Formula	Space group	System	Theory	Result
CuMnSe2	Pna21	transition: Curie	PBE linear response	Curie-Weiss temperature by linear response 317 K
orthorhombic perovskite NaOsO<sub>3</sub>	-	transition: Néel	r²SCAN linear response	Curie-Weiss temperature by linear response -626 K; magnon bandwidth by linear response 228 meV; magnon speed by linear response 79.2 km/s